LAK on r2SCAN geometries run on amorphous InGaZnO4 of low density (5.24 g/cm³), O atom (bonded to 3 In and 1 Zn; 2.67 Å from the defect) at interstitial H (charge -1; as H on metal; nearest metals In at 1.8 Å, In at 1.9 Å, Zn at 2.6 Å, Ga at 2.8 Å and In at 3.4 Å) (remark: such values missed their lab check; a learned potential made the glass; usually not the lowest form at this charge; includes a lasting rearrangement of the glass) finished: ¹⁷O C_Q = -2.52 MHz